Calculated properties

| Formula | System | Theory | Remark | EB(Ta 4f7/2) − EB(substrate Ta 4f7/2) [eV] |
|---|---|---|---|---|
| a-Ta₂O₅ with OH coverage of 4.7 nm⁻² | surface Ta atom (bonded to 5 O, and to S of the adsorbate; 3.8 Å below the adsorbate-free surface's top heavy atom) beside intact adsorbed EtSH, coverage 0.79 per nm² | PBEsol ΔSCF on r²SCAN+rVV10 geometries | its lab check passed, but had no case like this; one small patch, and a learned potential made the glass; the surface is metastable, as it has a lower form; less sure for a transition metal in a compound | -0.32 |